First-principles data

When tetragonal Cd2SSe [I41/amd] (under biaxial strain of -0.75% in the (001) plane) is calculated with CHGNet 0.3.0 (machine-learned potential), the mean atomic volume is 22.4 Å3/atom.
We ran r²SCAN on tetragonal TiCoAl [I4mm] (uniaxial strain ∥ [001]: -0.5%) and found that its electrical resistivity at 300 K is 49.7 μΩ·cm.
When tetragonal Ni2CuAuSn8 [I4/mmm] is calculated with optB88-vdW (remark: doubtful: it includes the strain energy of another functional's geometry), the NiCuSn4–NiAuSn4 mixing energy (P4/mmm endmembers as reference) is 2.991 meV atom⁻¹.
We ran HSE on monoclinic Cd2Zn2Se3Te [Pm] (shear strain of +2.25% between the [001] and [010] directions) and found that its calculated Eg^dir is 1.625 eV, its strain energy is 0.840 meV atom⁻¹ and its τ_shear is 0.435 GPa.
We ran HSE on MgAg2SiSe4 [I-42m] (+3% uniaxial strain along [001], other dimensions held) and found that its lowest ω_opt(Γ) (< 0 if imaginary) is 44.19 cm⁻¹.
When tetragonal CaPtP [I41md] is calculated with r²SCAN, the formation energy from the elements is -1.28 eV atom⁻¹.
We ran GGA-PBEsol on rhombohedral Mg2SeTe [R-3m] (uniaxial strain ∥ [1-100]: +0.5%) and found that its mean atomic volume is 23.0 Å3/atom.
We ran r²SCAN on tetragonal CdSc2ZrO [P4/mmm] (using the MgSc2ZrO cell parameters) and found that its lowest ω_opt(Γ) (< 0 if imaginary) is 124.2 cm⁻¹, its ρab (phonon-limited, 300 K) is 35.86 μΩ·cm, its phonon contribution to the c-axis resistivity at 300 K is 30.52 μΩ·cm, its EPC constant λ is 0.361 and its electron MFP at 300 K is 5.626 nm.
When RbSrCO3F [P-6m2] (+1% biaxial strain in the (10-10) plane) is calculated with r²SCAN, the calculated band-gap energy is 4.72 eV.
When AgBC4N4 [P-43m] (-2% uniaxial strain along [001]) is calculated with GGA-PBEsol (remark: without LO-TO splitting), the highest Γ-point phonon frequency is 2270 cm⁻¹.
When rhombohedral Sr2BN2H [R-3m] is calculated with GGA-PBEsol, the lowest ω_opt(Γ) (< 0 if imaginary) is 50.91 cm⁻¹, the average ε∞ is 3.789, the directionally averaged long-wavelength refractive index is 1.947 and the double refraction (ne − no) is 0.043.
We ran PET-OMat-S (machine-learned potential) on MnRhPtSn [F-43m] (remark: doubtful: the cell is unstable against strain in DFT) and found that its single-crystal elastic constant C11 is 76.65 GPa, its single-crystal elastic constant C12 is 194.2 GPa and its single-crystal elastic constant C44 is 73.60 GPa.
When trigonal LiI [P-3m1] (uniaxial strain ∥ [1-100]: -1%) is calculated with HSE06+D3, the lowest ω_opt(Γ) (< 0 if imaginary) is 44.45 cm⁻¹.
When tetragonal Ti2ZnGa [I4/mmm] (using the Ti2ZnSn cell parameters) is calculated with GGA-PBEsol, the density of states N(E) averaged over approximately EF ± 0.2 eV is 1.012 states/eV per atom, the mean Fermi velocity ⟨vF⟩ is 3.246 10⁵ m/s, the ħω_p (directional average) is 4.302 eV, the Drude plasma frequency for light polarized in the basal plane is 4.632 eV, the Drude ħω_p (c-axis component) is 3.552 eV and the directionally averaged resistivity–mean free path product is 9.531 10⁻¹⁶ Ω m².
We ran SOGGA on orthorhombic Fe6CoNi3 [Amm2] (remark: doubtful: the cell and its end members may not have kept one structure) and found that its Fe3Co2–Fe3Ni2 mixing energy (Fmmm endmembers as reference) is 20.17 meV atom⁻¹.
We ran SG4 on monoclinic La2Pt2Mg [C2/m] and found that its mean atomic volume is 23.0 Å3/atom.
When Pb4ZnS5 [I-4m2] is calculated with r²SCAN, the calculated band-gap energy is 0.66 eV.
We ran PET-OMat-S+D3(BJ) (machine-learned potential) on KBaSb [F-43m] and found that its formation energy from the elements is -0.74 eV atom⁻¹.
When HfZrAl4 [F-43m] is calculated with r²SCAN (remark: doubtful), the EPC constant λ is 0.068 and the electron MFP at 300 K is 34.05 nm.
When Ti2Ni2Ga [Cmmm] is calculated with HSE, the calculated band-gap energy is 0.00 eV.
When rhombohedral CaGeF6 [R-3] is calculated with HSEsol+SOC, the bulk modulus K is 10 GPa.
We ran HSE on Ti3Ir2Pt [P4/mmm] (+1.2% biaxial strain in the (001) plane) (remark: without LO-TO splitting) and found that its highest Γ-point phonon frequency is 320 cm⁻¹.
When La2ZnCd [Pmm2] is calculated with HSE, the calculated band-gap energy is 0.00 eV.
We ran optB88-vdW on NbW3S8 [C2/m] (remark: doubtful: it includes the strain energy of another functional's geometry) and found that its NbS2–WS2 mixing energy (P-3m1 endmembers as reference) is -4.526 meV atom⁻¹.
We ran r2SCAN0 on LiZn2GaS4 [I-42m] (at 5 GPa) and found that its calculated Eg^dir is 5.140 eV.
When tetragonal NaK2Br3 [I4/mmm] (using the NaK2Cl3 cell parameters) is calculated with HSE06+BSE, the exciton binding energy (lowest direct state) is 0.758 eV, the lowest bright exciton energy is 5.069 eV and the BSE refractive index at 589 nm is 1.871.
When SrZn2O3 [Immm] (-4.5% biaxial strain in the (001) plane, other dimensions held) is calculated with rigid-ion Morse (force field), the strain energy is 48.51 meV atom⁻¹ and the avg. in-plane stress (+ = tension) is -16.29 GPa.
When tetragonal BeCdGeTe4 [I-4] is calculated with HSE (remark: without LO-TO splitting), the highest Γ-point phonon frequency is 452 cm⁻¹.
We ran PET-OMat-S (machine-learned potential) on monoclinic RhCo3Pt2 [P2/m] and found that its lowest ω_opt(Γ) (< 0 if imaginary) is 67.92 cm⁻¹.
We ran DFT-LDA on tetragonal InGa4P3As2 [I-4m2] and found that its direction-averaged hole mass mh (harmonic mean) is 0.134 m_e, its Hill-averaged shear modulus GH is 45.60 GPa, its Young's modulus (Voigt–Reuss–Hill average) is 114.8 GPa, its single-crystal elastic constant C11 is 149.1 GPa and its single-crystal elastic constant C12 is 29.64 GPa.
We ran PET-OMAD-S (machine-learned potential) on rhombohedral In3P2 [R-3m] and found that its mean atomic volume is 21.9 Å3/atom.
When tetragonal B2NP [P-4m2] (pressure: 8 GPa) is calculated with HSE, the lowest ω_opt(Γ) (< 0 if imaginary) is 433.2 cm⁻¹.